First-principles data

formula	symmetry	case	theory	remark	result	measured
tetragonal NiO4P	I41/a	P = 6 GPa	PBEsol+DMFT	-	largest paramagnetic-state d-shell local moment at long times 2.741 μ_B; max. instantaneous d moment 2.780 μ_B	-
Ruddlesden–Popper O7Sr3V2	-	P = 4.5 GPa	r²SCAN	-	average volume per atom 12.1 Å^3/atom	-
rhombohedral CuINi2O6	R3	-	r²SCAN	doubtful	elastic stiffness constant C44 25.55 GPa; polycrystalline Poisson's ratio ν (Hill average) 0.396; longitudinal wave velocity of the polycrystalline aggregate 5.805 km s⁻¹; aggregate shear-wave velocity VS 2.410 km s⁻¹; elastic Debye temperature θD 368.1 K	-
tetragonal CuPd2Sn	P4/mmm	-	GGA-PBEsol	without LO-TO splitting	ω_max(Γ) 209 cm^-1	-
monoclinic Au2CuPd3Sn8	Pm	-	r²SCAN	-	density 9.402 g/cm3; average nearest-neighbor distance 2.729 Å; a 7.606 Å; unit-cell parameter b 4.350 Å; c-axis lattice parameter 9.552 Å; lattice angle β of the conventional cell 105.2 deg	-
monoclinic Al4CaCuPtSr	C2	Amm2-ordered	HSE	-	D(E) averaged from about 0.4 eV below to about 0.4 eV above EF 0.360 states/eV per atom	-
orthorhombic CoMnV6	Cmmm	Cmmm-ordered	MACE-MPA-0 (machine-learned potential)	-	B0 205 GPa	-
rhombohedral CSnZr6	R-3	-	HSE	-	lowest q = 0 optical phonon frequency ν_opt (minus sign if imaginary) 68.66 cm^-1	-
rhombohedral GaNiO6Sc2	R3	fixed Sc2NiAlO6 cell	HSE12s	-	highest spin moment of any atom 1.357 μ_B	-
triclinic C6H6BIO2	P-1	-	r2SCAN+D3(BJ)	-	ΔEf -0.47 eV per atom	-
trigonal CdHgMgS3	P3m1	-	GGA-PBEsol	-	average volume per atom 24.3 Å^3/atom	-
hexagonal AlPd2Ta	P63/mmc	-	r²SCAN	-	ΔEf -0.47 eV per atom	-
tetragonal Co4GeMn2Si	P4/mmm	-2% isotropic strain within the (001) plane	r²SCAN	-	a 3.902 Å; c-axis lattice parameter 5.775 Å; density 8.430 g/cm3; average nearest-neighbor distance 2.416 Å; shortest Co–neighbor distance in the first coordination shell 2.404 Å; maximum distance from Co to its first-shell neighbors 2.964 Å	-
rhombohedral CoRbS2	R-3m	-	GGA-PBEsol	-	density 4.649 g/cm3; average nearest-neighbor distance 2.506 Å; a 3.510 Å; c-axis lattice parameter 20.94 Å; mean distance between the cobalt site and the 6 closest atoms 2.284 Å	-
MgZrIrIn	F-43m	-	optB86b-vdW	-	ΔEf -0.50 eV per atom	-
PdS2Br6	P-1	at 4 GPa	rev-vdW-DF2	-	CBM effective mass 0.43 m_e	-
monoclinic CoNi4Sn	C2/m	-	GGA-PBEsol	-	ΔEf -0.08 eV per atom	-
trigonal Hg3SSe2	P3m1	uniaxially strained by +1% along [0001]	CAM-B3LYP	-	calculated VBM–CBM gap 2.21 eV	-
tetragonal Ga2MgMnRu4	P4/mmm	P = 2.5 GPa	GGA-PBEsol	-	a 4.200 Å; c-axis lattice parameter 6.012 Å; density 9.757 g/cm3; average nearest-neighbor distance 2.565 Å; shortest Mg–neighbor distance in the first coordination shell 2.618 Å; maximum distance from Mg to its first-shell neighbors 2.618 Å	-
orthorhombic CuGa2Hf	Cmcm	-	GAM	doubtful: it includes the strain energy of another functional's geometry	ΔEf -0.39 eV per atom	-
tetragonal Bi2CuU	P4/nmm	-	GGA-PBEsol	not the ground state	aggregate shear-wave velocity VS 1.571 km s⁻¹; elastic Debye temperature θD 183.4 K	-
6H-CSi	P63mc	-	GFN1-xTB (tight binding)	-	CBM effective mass 0.61 m_e	electron mass = 0.69 m_e (6H)
YFeB	P4/nmm	-	r²SCAN	doubtful: it relaxed to a cell whose proportions differ from the given one's by over 8%	ΔEf -0.32 eV per atom	-
monoclinic CaGe2O7Ti	C2	+0.5% isotropic strain within the (001) plane	r²SCAN	-	E_strained − E_unstrained 0.286 meV per atom; average in-plane stress (tensile positive) 0.963 GPa	-